Pd2CuIn in No. 139, (100) face, film 8.1 angstroms in thickness / vdW-DF3-opt1 / work function: 4.7 eV
Y3Al in No. 221, (311) face, film 8.5 angstroms in thickness / r²SCAN / work function: 3.1 eV